Calculated properties

At the r2SCAN level, ScVPd$_{14}$ (P4/mmm) shows a DOS within ~0.4 eV of E$_{F}$ of 1.070 states/eV per atom, a spin polarization P close to the Fermi level of 16.85 % and a largest on-site spin moment of 1.705 μ_B.

According to r2SCAN, the W$_{\mathrm{Mo}}$ defect in Ta$_{5}$Mo (P$\bar{3}$m1) (1/6 substitution) has a DOS within ~0.4 eV of E$_{F}$ of 1.069 states/eV per atom.

According to r2SCAN+D4+SOC, Th3P4-type Pa$_{3}$As$_{4}$ has a DOS within ~0.4 eV of E$_{F}$ of 1.789 states/eV per atom.

At the optPBE-vdW level, Hf$_{3}$Co$_{4}$Si$_{4}$ (Immm) shows a DOS within ~0.4 eV of E$_{F}$ of 0.653 states/eV per atom.